First-principles data

(V_O + Cl) near the interface of cation-terminated In0.5Ga0.5As(001) with overlying Al2O3, 0.1 Å into In0.5Ga0.5As from interface 1 (cation-terminated top (001) face of In0.5Ga0.5As, in contact with Al2O3)
functional: HISS
remark: one site in one model; includes a wider rearrangement of the stack; its depth differs with its charge; not checked against measurements
E_bind of Cl (isolated-atom reference, positive = stable against loss of the atom), same charge 0 with and without the atom: 1.58 eV
E_bind of Cl (isolated-atom reference, positive = stable against loss of the atom), same charge -1 with and without the atom: 4.58 eV

F diffusion in fcc Rh along the Σ3 (112) symmetric tilt grain boundary with tilt axis [1-10]
functional: RPBE
remark: the same calculation in r2SCAN missed its lab check
diffusion barrier of the F_RhV_Rh pair along [1-10]: 1.17 eV
diffusion barrier of the F_RhV_Rh pair along [11-1]: 1.40 eV
F_i migration barrier, [1-10] direction: 0.40 eV
F_i migration barrier, [11-1] direction: 1.87 eV

polar Pca2_1 Hf0.5Zr0.5O2(111) slab between the (0001) faces of two ruthenium electrodes shorted together, 6 cation layers thick, ordered cation sublattice, hcp Ru matched to the film's in-plane cell, single-domain model with abrupt interfaces, polarization taken relative to cubic fluorite, Al-substituted first electrode plane at the top interface, polarization pointing away from that interface
functional: RPBE on r2SCAN+rVV10 geometries
remark: the same calculation in HSE06 missed its lab check
E_C − E_F at the interface that the polarisation points away from: 1.02 eV
electron Schottky barrier height with polarization pointing toward the interface: 1.81 eV
Schottky barrier for holes Φ_Bp (P away from the contact): 3.11 eV
Schottky barrier for holes Φ_Bp (P toward the contact): 2.32 eV

bare TiN(100), N atom (in C6H14N; bonded to 2 C, and to Ti of the surface) of the adsorbed product of the step SiH3* → SiH2* + H* (earlier: SiH3(NiPr2) dissociates at its bond to NiPr2), coverage 0.86 per nm²
functional: r2SCAN ΔSCF on r2SCAN+rVV10 geometries
remark: not checked against measurements; the product may have lower forms
vacuum-referenced N 1s BE shift (adsorbate-free substrate's work function added) from the gas-phase SiH3(NiPr2) value for N with bonds to 2 C and Si: -3.30 eV
initial-state part of the N 1s shift (relative to N bonded to 2 C and Si in gaseous SiH3(NiPr2), after adding the adsorbate-free surface's work function): -0.65 eV
final-state (screening) part of the N 1s shift (relative to N bonded to 2 C and Si in gaseous SiH3(NiPr2), after adding the adsorbate-free surface's work function): -2.65 eV

supported Pd_4 cluster on the θ-TaN(0001) surface with a complete NH layer in the next N positions, without surface reaction
functional: DFT (PBEsol)
remark: the same calculation in r2SCAN+rVV10 missed its lab check; a lower flat form between the capping groups may have been missed; an idealized termination
flat-lying to heaped or upright conversion energy: -1.19 eV

Si2N2O, recoiling Si atom, sinoite structure, axes c < b < a, bonded to 3 N and 1 O, 200-atom cell at 0 K, recoil about 3° off [-100] and 15° from pointing at a bonded neighbour, passing 0.2 Å from the Si atom 3.1 Å ahead, single trajectory at 27.1 eV
functional: HSE06 on r2SCAN geometries
remark: not checked against measurements
maximum potential energy along the trajectory relative to the perfect crystal: 22.03 eV

amorphous Ga2O3 network, reaction Ga-O + HCl → Ga-Cl + H-O of one molecule with one Ga-O bond, for one representative 1.84 Å Ga–O bond, attacked Ga coordinated by 4 O, leaving O by 3 Ga, at 114° and 114° to the breaking bond
functional: r2SCAN+rVV10
remark: a learned potential made the glass; the molecule falls apart with no barrier; the attacked bond doesn't fully break
theoretical Γ-point band gap of the product supercell: 2.40 eV

Pd(111) clean surface, reaction TiCl4 → TiCl3* + Cl* (dissociative adsorption), 1.05 nm² surface cell
functional: r2SCAN+rVV10
remark: r2SCAN+rVV10's magnetism here may be an artefact
zero-point correction to E_a from the adsorbed state: -0.01 eV
ZPE correction to the apparent activation barrier, measured from the separated reactants: -0.02 eV
ZPE contribution to the adsorption energy of the precursor state before reaction: 0.00 eV
difference in zero-point energy between the product and the separated reactants (product minus reactants): -0.01 eV